- Ni<sub>5</sub>PdPtFe (No. 123): DFT-LDA near-Fermi-level density of states (DOS, window half-width ≈ 0.2 eV) 1.181 states/eV per atom, spin polarization ratio near the Fermi energy -51.31 %, max. atomic spin moment m<sub>s</sub> 2.735 Bohr magnetons
- AgSb<sub>2</sub>Se<sub>4</sub> (No. 166), on the lattice of AgSb2Te4: r2SCAN+D3(BJ) near-Fermi-level density of states (DOS, window half-width ≈ 0.2 eV) 0.449 states/eV per atom